* Al₈N₂P₄SbAs (space group Amm2): DFT (r2SCAN) unit cell dimension a 7.644 Å, unit-cell edge length b 7.468 Å, c 10.37 Å, crystal density 3.166 g/cc, mean nearest-neighbour (NN) spacing 2.165 Å, shortest P nearest-neighbour distance 2.337 Å
* Ga₈LaSr (space group C2/m): DFT (r2SCAN) shortest Ga nearest-neighbour distance 2.488 Å, longest center-to-vertex distance in the Ga coordination polyhedron 2.623 Å
* In₂Ir₂Fe₂TiZr (space group P4̄m2): hybrid DFT (HSE06) (remark: doubtful: it includes the strain energy of another functional's geometry) formation energy per atom -0.3 eV/atom
* Cu₂YLaO₄ (space group P3̄m1): DFT (LDA) formation energy per atom -2.5 eV/atom